Calculated properties

potassium lead aluminum chloride KPbAlCl$_{6}$ (P312); r²SCAN+rVV10; m$_{n}$* parallel to the (001) plane: 1.1 m_0; electron effective mass along the c axis: 2.9 m_0
C19H21NO3 (P1); r²SCAN+rVV10; electron effective mass at 7° from the a axis: 2.8 m_0; electron effective mass along a direction 19° from [01$\bar{1}$]: 21 m_0; effective electron mass at 18° to the ab-plane normal: 37 m_0